Computed values

| Formula | Symmetry | Case | Functional | Remark | Energy relative to the wurtzite structure [meV/atom] |
|---|---|---|---|---|---|
| B3 beryllium telluride | - | - | PBE | - | -1.74 |
| rocksalt zinc telluride | Fm-3m | - | SevenNet-l3i5 (machine-learned potential) | - | 291.4 |
| layered hexagonal aluminum nitride | - | started as P63/mmc | r2SCAN | doubtful: it includes the strain energy of another functional's geometry | 101.6 |
| rocksalt cadmium sulphide | Fm-3m | - | LDA | - | 73.18 |
| B1 beryllium oxide | - | - | LDA | doubtful: it includes the strain energy of another functional's geometry | 436.2 |
| InN (indium nitride) | P-6m2 | - | GFN1-xTB (tight binding) | doubtful: it relaxed to a cell whose proportions differ from the given one's by over 8% | 372.1 |
| MgTe (magnesium telluride) | Fm-3m | - | PET-OMat-S+D3(BJ) (machine-learned potential) | - | -35.91 |
| 6H-zinc sulphide | P6_3mc | started as P63mc (form 1) | PBE | - | -2.01 |